formula  symmetry  system  theory  result
YBaF<sub>5</sub>  C2/c, No. 15  point defect Se<sub>F</sub> (2-fold site), substitution level 1/20  HSE  unit cell dimension a 4.925 angstrom; b-axis lattice constant 15.87 angstrom; unit cell dimension c 5.930 angstrom; mean dopant–neighbour distance over the 2 closest atoms 2.908 angstrom; per-atom volume change ΔV/V<sub>0</sub> 8.931 %
ZrNbGa  P4/nmm  -  HSE  density of states N(E) averaged over approximately E<sub>F</sub> ± 0.2 eV 0.690 states/eV per atom